Calculated properties

Crystal, Space group, Method, Remark, Calculated E_g [eV]
neodymium oxytungstate, P212121, r²SCAN, 4f levels left out, 3.8
Ag5Te4Tl, Immm, r2SCAN+rVV10, -, 0.0
As4NiPd3Ti2Zr, Pm, HSE06, -, 0.0
Br4ITl3, Pmmn, r2SCAN+rVV10, -, 1.1
CFSr, C2/m, HSE06, -, 5.0
AgCl6Rb2Rh, Fm-3m, HSE06, -, 2.3
O11SrTa2V2, Cm, HSE06, -, 4.2
Ca3Ir2As4, C2/m, HSE06, -, 0.0
AcAsNRh, P4/nmm, r²SCAN, -, 0.0
Br4EuGe, C2, HSE06, -, 2.5
H2S2TeTh2, R-3m, HSE06, -, 3.4
Rb3Co2Cl8, R-3m, HSE06, -, 0.1